Simulation summary

Task: estimate the r2SCAN+rVV10 result for the band of the bend of OH bonded to Hf (mixed with the torsion of OH bonded to Si; Hf-O stretch of OH bonded to Hf; one mode per cell) at the reacting site after the step Hf-O-H* + HfCl4 → Hf-O-HfCl3* + HCl (earlier: HfCl4 binds at O-H and loses Cl as HCl, then H2O replaces the grafted group's Cl with OH, releasing HCl (three times)) on α-cristobalite SiO2(101) slab bearing 4.9 single silanols (≡Si-OH) per square nanometer of surface (slab model with a cell area of 1.6 nm²) (remark: such values missed their lab check in r2SCAN+rVV10; the product may have lower forms).
Answer: harmonic vibrational frequency 469 cm-1 and harmonic frequency of the deuterated isotopologue (D replacing H) 361 cm-1

Task: estimate the r2SCAN+rVV10 result for the band of the antisymmetric Mo-F stretch of F bonded to Mo and Ru (one mode per cell) at the reacting site after the step MoF6 → MoF5* + F* on clean Ru(0001) surface (slab model with a cell area of 1.0 nm²) (remark: such values missed their lab check in r2SCAN+rVV10; the product may have lower forms).
Answer: harmonic vibrational frequency 458 cm-1

Task: estimate the HSE06 at r2SCAN's lattice result for the Si_Hf-N_i associate in monoclinic hafnium(IV) oxide (charge -1, at a 4-fold site of O, C1 symmetry, local vibrational mode: the highest of 4, mainly a stretch of O-N) (remark: its lab check passed, but had no case like this).
Answer: harmonic frequency 1045 cm-1

Task: estimate the r2SCAN+rVV10 result for the band of the Si-H stretch of SiH bonded to three Si (5 modes per cell) at the reacting site before the step Si-H* + SiMe3(NMe2) → Si-SiMe3* + HNMe2 on Si(111), with one H on each top Si atom (1.2 nm² cell).
Answer: harmonic freq. (intensity-weighted avg.) 2151 cm-1, fundamental frequency in the Morse oscillator model 2069 cm-1 and harmonic frequency of the deuterated isotopologue (D replacing H) 1547 cm-1

Task: estimate the rev-vdW-DF2 result for the band of the antisymmetric N-H stretch of weakly hydrogen-bonded NH2 bonded to Si (3 modes per cell) at the reacting site before the step N-H* + Si(nPr)Cl3 → N-Si(nPr)Cl2* + HCl on β-Si3N4(0001) with 6.0 NH2/nm² and 6.0 NH/nm² (slab model with a cell area of 1.5 nm²) (remark: such values missed their lab check in r2SCAN+rVV10).
Answer: harmonic freq. (intensity-weighted avg.) 3491 cm-1

Q: What does PBEsol at r2SCAN's lattice give for the H_i defect in sapphire (aluminum(III) oxide) (charge -1, S6 symmetry, local vibrational mode: the 2nd highest of 2, a bend or wag of H across its bonds to Al and Al, 2-fold degenerate)?
A: The harmonic frequency is 1311 cm-1.